DFT results

Crystal; Symmetry; Method; Remark; Result
LaMgPdGe₂; No. 119; r²SCAN; metallic, and in good metals electrons carry most of the heat; "electronic thermal conductivity by Wiedemann Franz at 300 K 36 W/(m K); bulk over shear modulus 1.66; longitudinal sound speed 4.90 km/s; transverse sound speed 2.83 km/s; mean sound speed 3.15 km/s; Debye temperature 344 K; minimum lattice thermal conductivity 0.79 W/(m K)"
HfRhPdAu; No. 47; r²SCAN; -; "mean Bader charge (Hf) 1.86 e; mean Bader charge (Rh) -0.62 e; mean Bader charge (Pd) -0.50 e; mean Bader charge (Au) -0.74 e"
Zr₂IrGe₂; No. 12; r²SCAN; -; "reflectance (450 nm) 49 %; reflectance (550 nm) 51 %; reflectance (633 nm) 51 %; reflectance (650 nm) 51 %"
VWRhIr; No. 119; r²SCAN; -; "electrons per atom (filled shells, V 3d) 3.8; band centre from the Fermi level (filled shells, V 3d) -1.93 eV; electrons per atom (filled shells, W 5d) 4.9; band centre from the Fermi level (filled shells, W 5d) -3.05 eV; electrons per atom (filled shells, Rh 4d) 8.2; band centre from the Fermi level (filled shells, Rh 4d) -3.27 eV"
HfRu₃B; No. 221; r²SCAN; -; "electrons per atom (filled shells, Hf 5d) 2.7; band centre from the Fermi level (filled shells, Hf 5d) -2.30 eV; electrons per atom (filled shells, Ru 4d) 7.2; band centre from the Fermi level (filled shells, Ru 4d) -2.45 eV; electrons per atom (filled shells, B 2p) 2.4; band centre from the Fermi level (filled shells, B 2p) -4.25 eV"
La₂Ga₂Sn; No. 127; r²SCAN; -; "electrons per atom (filled shells, Ga 4p) 2.1; band centre from the Fermi level (filled shells, Ga 4p) -2.13 eV; electrons per atom (filled shells, Sn 5s) 1.3; band centre from the Fermi level (filled shells, Sn 5s) -7.42 eV; electrons per atom (filled shells, Sn 5p) 2.6; band centre from the Fermi level (filled shells, Sn 5p) -2.45 eV"
MgNiPdZn; No. 119; r²SCAN; -; "reflectance (450 nm) 59 %; reflectance (550 nm) 58 %; reflectance (633 nm) 59 %; reflectance (650 nm) 61 %"
La₆RhP₂S₃; No. 12; r2SCAN+rVV10; -; states at the Fermi level 0.43 per eV per atom
C₁₄H₁₀Cl₂N₂; No. 14; r2SCAN+rVV10; -; calculated least direct gap 2.54 eV
Mg₂NbPt₃Bi₃; No. 9; r²SCAN; -; "nearest neighbours (Nb–Pt) 2.64 Å; nearest neighbours (Pt–Bi) 2.77 Å; nearest neighbours (Mg–Pt) 2.80 Å"
ZrV₅Mo₆; No. 71; r²SCAN; -; "states at the Fermi level per eV per atom of its element (Zr 4d) 0.56; states at the Fermi level per eV per atom of its element (V 3d) 0.72; states at the Fermi level per eV per atom of its element (Mo 4d) 0.62"
PmPo; No. 225; r2SCAN+rVV10; -; states at the Fermi level 0.63 per eV per atom